DFT results

formula  space group  case  lab value  functional  result
Mg2HfS4  Cmmm  -  -  r²SCAN+rVV10  density 4.23 g/cm³; energy above competing phases 17 meV/atom; cohesive energy 4.96 eV/atom
niobium hemicarbide  P-3m1  -  density = 7.85 g/cm³ (Mo2C type, x-ray); Nb2C (hexagonal, P63/mmc): cohesive energy = 8.1 eV per atom (atomization energy from thermochemical data at 298 K)  r²SCAN+rVV10  density 7.80 g/cm³; energy above competing phases 11 meV/atom; cohesive energy 7.68 eV/atom; states at Fermi level 0.28 per eV per atom
CuFe6Cr2Te6  P-1  -  -  DFT (r2SCAN)  density 6.85 g/cm³; energy above competing phases 153 meV/atom; cohesive energy 3.57 eV/atom; states at Fermi level 0.31 per eV per atom
MnTiV4O14  P-3  -  -  r²SCAN+U  density 2.78 g/cm³; energy above competing phases 8 meV/atom
Heusler Co2FeSi  -  -  -  DFT (r2SCAN)  density 7.63 g/cm³; energy above competing phases -43 meV/atom; cohesive energy 5.11 eV/atom; states at Fermi level 0.17 per eV per atom
Cu3AuAl4O8  R-3m  -  -  DFT (r2SCAN)  density 6.36 g/cm³; energy above competing phases 36 meV/atom; cohesive energy 5.50 eV/atom
Hg5Cd12SnSe6S12  Cm  -  -  r²SCAN+rVV10  density 5.78 g/cm³; energy above competing phases 53 meV/atom; cohesive energy 2.69 eV/atom
Zn19Hf3Zr16NbN40  Cm  -  -  DFT (r2SCAN)  density 6.63 g/cm³; energy above competing phases 40 meV/atom; cohesive energy 5.34 eV/atom; states at Fermi level 0.15 per eV per atom
ZrOs2Si2  Pbcm  -  -  DFT (r2SCAN)  density 11.73 g/cm³; energy above competing phases 49 meV/atom; cohesive energy 6.90 eV/atom; states at Fermi level 0.32 per eV per atom
GaAsO4  P-421m  -  GaAsO4 (hexagonal, P3121): density = 4.2 g/cm³ (calculated from X-ray cell)  DFT (r2SCAN)  density 6.09 g/cm³; energy above competing phases 41 meV/atom; cohesive energy 4.45 eV/atom
Ti16Nb4N20H  P-4  spin polarisation off  -  DFT (r2SCAN)  density 6.00 g/cm³; cohesive energy 6.52 eV/atom; states at Fermi level 0.407 per eV per atom
Ca3MoO6  R-3c  -  -  r²SCAN+U  density 3.85 g/cm³; energy above competing phases 52 meV/atom
Al2Cr3O12  P21/c  -  -  DFT (r2SCAN)  density 2.94 g/cm³; energy above competing phases -48 meV/atom; cohesive energy 5.25 eV/atom
BaCo2Si2  I4/mmm  -  -  DFT (r2SCAN)  density 5.54 g/cm³; energy above competing phases 24 meV/atom; cohesive energy 4.57 eV/atom; states at Fermi level 0.29 per eV per atom
Pb2Hf5N4  P-3m1  -  -  r²SCAN+rVV10  density 13.13 g/cm³; cohesive energy 6.77 eV/atom; states at Fermi level 0.439 per eV per atom
magnesium orthovanadate  Cmce  -  density = 3.473 g/cm³ (orthorhombic, calculated from X-ray cell)  r²SCAN+U  density 3.51 g/cm³; energy above competing phases -28 meV/atom